{"compound": "one vanadium atom on an unsupported 1H-NbS₂ monolayer with a pair of sulfur vacancies stacked directly above one another in the two faces", "system": "saddle-point geometry for through-sheet diffusion", "method": "rev-vdW-DF2", "distance from the sheet's mid-plane [angstrom]": 0.59, "q_Bader(V) [e]": 1.06, "Hirshfeld magnetic moment of V [μ_B]": 0.00, "total magnetic moment [μ_B]": 0, "shortest V-S distance [angstrom]": 2.18, "shortest V-Nb distance [angstrom]": 2.41}
{"compound": "OH-terminated amorphous InGaZnO₄ (6.9 OH nm⁻²)", "system": "surface Zn atom (bonded to 3 O, and to O of the adsorbate; 1.0 Å below the adsorbate-free surface's top heavy atom) beside reacted CO2 (turned into CHO3 (with OH from the slab, on In and Zn)), areal coverage of 0.86 per square nanometer", "method": "PBEsol ΔSCF on r2SCAN+rVV10 geometries", "remark": "its lab check passed, but had no case like this; one small patch, and a learned potential made the glass; the surface is metastable, as it has a lower form; other products may be lower", "Zn 2p3/2 chemical shift referenced to the substrate's own Zn 2p3/2 line [eV]": 0.86}
{"compound": "gas-phase formation of RhH(PF₃)₂ and AlH₂Cl from RhCl(PF₃)₂ and AlH₃ via ligand exchange", "method": "PW6B95-D3(BJ)//ωB97X-D3(BJ)", "remark": "not checked against measurements", "ΔrH(298 K) [kJ/mol]": -67.2}
{"compound": "dissociation AlH₂(Me-amd)* → AlH₂* + Me-amd* on the Al/Ni-terminated NiAl(110) surface", "system": "Me-amd: N,N'-dimethylacetamidinate", "method": "optB88-vdW//rev-vdW-DF2", "remark": "the same calculation in rev-vdW-DF2 missed its lab check", "ETS − EIS, with the adsorbed reactant as initial state [eV]": 0.64, "apparent activation energy relative to the gas-phase reactant [eV]": -1.40}
{"compound": "glassy SiO₂", "system": "one H2O molecule, lowest-energy interstitial site of one cell, centre 2.94 Å from the nearest pristine host atom, shortest contact with the host H···O 2.23 Å, static configuration", "method": "r2SCAN+rVV10", "remark": "a learned potential made the glass", "highest harmonic frequency from the guest-only partial Hessian [cm-1]": 3830, "2nd highest harmonic normal-mode frequency of the gas species with the glass network fixed [cm-1]": 3720, "3rd highest harmonic frequency of the guest (host atoms fixed) [cm-1]": 1610, "4th highest harmonic frequency from the guest-only partial Hessian [cm-1]": 380, "5th highest harmonic frequency from the guest-only partial Hessian [cm-1]": 320, "6th highest harmonic frequency from the guest-only partial Hessian [cm-1]": 270}
{"compound": "formation of the F⁺ fragment ion from gaseous C₅F₁₂⁺ by neutral loss of CF₃CFCF₂CF₂CF₃", "system": "parent molecule: perfluoropentane", "method": "ωB97M-V//ωB97X-D3(BJ)", "remark": "not checked against measurements", "energy change on dissociation at 0 K [eV]": 10.52}
{"compound": "Si(100)-(2×1) with one Si–OH and one Si–H per dimer and all Si–OH sites along the same edge of the row", "system": "(dimethylamino)trimethylsilane adsorbed, cell footprint 1.18 nm²", "method": "r2SCAN+rVV10", "shortest N–H distance between the molecule and the surface (N in the molecule, H in the surface) [angstrom]": 1.60}
{"compound": "Cu", "space_group": "Fm-3m", "system": "Mn-H pair (Mn on Cu's site and interstitial H), 108-site supercell, 1.80 Å apart, sharing 3 host neighbours, H beside 3 Cu", "method": "r²SCAN", "local magnetic moment on Mn [μ_B]": 3.84, "local magnetic moment on H [μ_B]": 0.02}
{"compound": "bare W(110)", "system": "C atom (bonded to 3 H and N; one of 8 alike) of intact adsorbed Hf(NMe2)4, coverage 0.88 per nm²", "method": "r2SCAN on r2SCAN+rVV10 geometries", "remark": "at best metastable, as a reacted form is lower; the hole is probably overscreened in this small cell; a charge-transfer final state, so the main line may lie higher", "Bader atomic charge q(C) in the core-hole final state, hole charge counted [e]": -0.76, "adsorbate Bader electron gain in the core-hole state (overstates charge transfer)": 0.73}
{"compound": "clean InN(0001)-(2×2) with In adatoms", "system": "neutral Mg atom on In's site, cell cross-section 1.30 nm² parallel to the surface", "method": "r2SCAN+rVV10", "remark": "includes a rearrangement of the surface; the polar slab has an unscreened field", "mean length of the Mg atom's bonds to the host (in the top atomic layer (a site that bears an adatom)) [Å]": 2.03}
{"compound": "(2×2)-O/Ru(0001) (0.25 ML, hcp hollow)", "system": "Si atom (bonded to 3 C and Cl) of intact adsorbed SiMe3Cl, areal coverage of 0.99 per square nanometer", "method": "r2SCAN on r2SCAN+rVV10 geometries", "remark": "at best metastable, as a reacted form is lower", "Si Bader charge (ground state) [e]": 2.77, "Bader atomic charge q(Si) in the core-hole final state, hole charge counted [e]": 1.78, "adsorbate Bader electron gain in the core-hole state (overstates charge transfer)": 0.49}
{"compound": "otherwise H-saturated Ge(110) surface", "system": "band of the S-H stretch of SH bonded to Ge (one mode per cell) at the reacting site after the step H2S(g) → SH* + H* (at two bonded surface atoms (bare Ge and bare Ge)), cell covering 1.4 square nanometres", "method": "rev-vdW-DF2", "remark": "the product may have lower forms", "harmonic frequency [cm-1]": 2541}
{"compound": "the reaction HCN* → CN* + H* on Al/Co-terminated CoAl(110)", "method": "harmonic transition-state theory on RPBE//rev-vdW-DF2", "log10 of the rate constant of the forward reaction in s⁻¹ at 200 °C": 5.6, "log10 of the rate constant of the forward reaction in s⁻¹ at 300 °C": 7.0, "log10 of the rate constant of the forward reaction in s⁻¹ at 400 °C": 8.1, "log10(k_rev/s⁻¹) at 300 °C, per site at unit coverages": 4.4, "reactive sticking coefficient at 300 °C (log10)": 0.0}
{"compound": "appearance of Cl⁺ from gaseous InFCl₂ under electron impact (co-products: InFCl + 2 e⁻)", "method": "CCSD(T)//ωB97X-D3(BJ)", "remark": "not checked against measurements", "reaction threshold energy from thermochemistry at 0 K [eV]": 16.55}
{"compound": "TaSi2", "space_group": "P6222", "system": "dissolved Li, rich limits set by the pure elements or spontaneous vacancies, ignoring other compounds", "method": "PBEsol on r2SCAN geometries", "remark": "not checked against measurements", "activation energy for interstitial diffusion at equilibrium under Ta-rich conditions, referenced to the most stable site [eV]": 3.84, "activation energy for interstitial diffusion at equilibrium under Si-rich conditions, referenced to the most stable site [eV]": 3.64}
{"compound": "near-interface trivalent silicon (two Si back bonds, one O back bond), HfSiO₄ on Si(001)", "system": "0.6 Å into the Si from interface 2, the lower (001) face of Si against HfSiO4, total charge 0, reaction: Si• + HF → Si-F + H", "method": "HSE06", "remark": "one path at one site in one model; the released atom ends up bonded, not free; an end point may not be fully relaxed; not checked against measurements", "energy of the reaction-path end point relative to the neutral dangling bond and HF at infinite separation [eV]": -0.79, "asymptotic reaction energy (separated reactants to separated products) [eV]": -0.01}